DFT results

PET-OMat-S (machine-learned potential) predicts that Nb5Ag2 [I4/mmm] (-2.4% biaxial strain in the (110) plane) has an energy relative to the unstrained cell of 12.44 meV/atom and a mean in-plane stress, positive in tension of -4.947 GPa. DFT-PBEsol gives Ir1 Ni2 Pt1 Ti2 Tl2 [P-4m2, No. 115] a formation energy of -0.21 eV per atom. DFT (r2SCAN) gives B3 C2 Gd2 [Cmmm, No. 65] a volume of 12.5 Å³ per atom. MACE-MPA-0+D3(BJ) (machine-learned potential) predicts that Br8 C10 N2 [P2_1/c, No. 14] (at 3 GPa) has a volume of 18.7 Å³ per atom. DFT (r2SCAN) gives Br5 In2 K3 [I4/mmm, No. 139] an electron effective mass of 0.36 electron masses. DFT-PBEsol predicts that Co1 Fe1 In1 Ti1 [F-43m, No. 216] has an elastic constant C44 of 100.4 GPa, a Poisson's ratio (Hill average) of 0.286, a longitudinal speed of sound in a polycrystal of 6.037 km/s, a transverse speed of sound in a polycrystal of 3.303 km/s and an elastic Debye temperature of 462.8 K. PET-MAD-S 1.6+D3(BJ) (machine-learned potential) gives Cd2 Mg4 S3 Se3 [P3m1, No. 156] (remark: without LO-TO splitting) a highest zone-center phonon of 385 cm⁻¹. N12 predicts that B3 Ga4 N6 P1 [R3m, No. 160] has a hole mass (harmonic mean over directions) of 0.408 m_e.